{"compound": "LaScAgGa(110) slab", "space_group": "F-43m", "system": "d_slab = 10.1 Å", "method": "HSE06", "theoretical E_gap [eV]": 0.00}
{"compound": "SrAgAl2Si(010) slab", "space_group": "Imm2", "system": "d_slab = 6.6 Å", "method": "v2-sregTM", "theoretical E_gap [eV]": 0.00}
{"compound": "Ni3GeSe4(100) slab", "space_group": "I-42m", "system": "d_slab = 8.1 Å", "method": "HSE06", "theoretical E_gap [eV]": 0.00}
{"compound": "Ca2PbBr6", "space_group": "C2/m", "system": "2D form, 1 monolayer", "method": "HISS+SOC", "theoretical E_gap [eV]": 4.16}